| Crystal | Space group | System | Functional | Remark | Result |
|---|---|---|---|---|---|
| AlN | - | Ge–Hf complex (Ge$_{\mathrm{Al}}$–Hf$_{\mathrm{Al}}$), defect charge +1, electron spin 1/2, point symmetry ~C1 | PBEsol on HSE06 geometries | this charge is never the stable one | total aluminum spin population 0.17 electrons; total germanium spin population 0.21 electrons; total hafnium spin population 0.17 electrons; total nitrogen spin population 0.45 electrons |
| monoclinic HfO$_2$ | P2$_1$/c, No. 14 | C–Ca complex (C$_{\mathrm{O}}$–Ca$_{\mathrm{Hf}}$), charge 0, spin 1, on the O site with 3 Hf at a mean 2.08 Å, about C1 symmetry, nucleus: Hf with 6 O at 2.02 to 2.28 Å and 1 C at 2.51 Å, 2.51 Å from the atom with the most spin | r²SCAN on HSE06 geometries | the isotropic part lacks core polarization | isotropic hyperfine coupling constant of ¹⁷⁷Hf 41.8 MHz; ¹⁷⁷Hf anisotropic hyperfine parameter b (A∥ = a + 2b) 4.22 MHz |
| RhF$_6$(ads) → RhF$_5$(ads) + F(ads) on Si-terminated RhSi(011), MnP structure with axes b < a < c, at an I precoverage of 7.6 nm⁻² | - | A = 1.58 nm² | harmonic transition-state theory on r²SCAN+rVV10//rev-vdW-DF2 | the same calculation in rev-vdW-DF2 missed its lab check on clean surfaces' barriers; the layer rearranges into a higher form than its reference, and a lower one may exist; any barrier to entering the layer is left out; may be too fast, as any rise to the separated fragments isn't counted | base-10 logarithm of the reaction probability per incident gas molecule at 300 °C, if not blocked by the layer 0.0 |
| amorphous mixed oxide of indium, gallium and zinc in the atomic proportions 1:4:1 | - | O atom (bonded to 2 Ga and 1 Zn; 3.46 Å from the defect) at interstitial H (charge +1; as a hydroxyl; nearest metals Ga at 2.3 Å, Ga at 2.6 Å, In at 2.7 Å, Zn at 3.0 Å and Ga at 3.2 Å) | DFT-r2SCAN | not checked against measurements; a learned potential made the glass; without the cell's charged background, about 0.2 eV higher per unit of positive charge; with the core hole its sign may differ | O 1s binding energy shift without final-state effects, relative to the O average in the defect-free film -0.09 eV; initial-state chemical shift of the O 1s XPS binding energy from the same atom's defect-free value 0.02 eV |